We ran hybrid DFT (HSE06) on an Al atom occupying a Mg lattice site (Al_Mg) in monoclinic ordered Mg0.5Cd0.5O (Cm) (Wyckoff position 2a (0.26, 0, 0.76)) and found that its charge-state transition level (+/0) referenced to the VBM is 2.36 eV and its charge-state transition level (+/0) under the CBM is 0.06 eV.

We ran r2SCAN+rVV10 on orthorhombic Bi3MnRh (Cmmm) and found that its density of states at the Fermi level with spin-orbit coupling is 0.38 per eV per atom.

When interstitial Lu (Lu_i) in orthorhombic Lu2O6W (P212121) (in the growth regime where the defect forms most readily) is calculated with r2SCAN with HSE06 band edges (remark: further charges may be stable), the defect formation energy of the +3 charge state for EF at the valence band edge is -7.19 eV, the defect formation energy of the +2 charge state for EF at the valence band edge is -3.51 eV and the defect formation energy of the +1 charge state for EF at the valence band edge is 0.52 eV.

We ran DFT (r2SCAN) on a double perovskite La2LiO6Sb(10-1) slab (O-terminated, with O and O beneath) and found that its energy of occupied surface states above the valence band maximum is 0.41 eV, its offset of the empty surface band minimum below the bulk CBM is 1.49 eV and its isotropic surface stress f (tensile positive) is 0.6 N/m.